According to RPBE, a regular Si-N bond near the interface of nitrided SiO2 on Si(001) (1.5 Å into the amorphous SiO2 from interface 1, total charge 0, reaction: Si-N + H2O → Si-OH + H-N) (remark: one path at one site in one model; not checked against measurements) has a forward barrier of 1.16 eV, a reverse barrier of 0.87 eV and a reaction energy (final less initial state) of 0.29 eV. At the HSE06 on r2SCAN+rVV10 geometries level, ZrO2 in the tetragonal P42/nmc phase with 6.25% gadolinium and 6.25% niobium substitution on the cation sublattice (fully relaxed, single Zr28Gd2Nb2O64 SQS) (remark: not checked against measurements; 4f levels left out) shows a theoretical band gap (counting any defect levels) of 4.85 eV.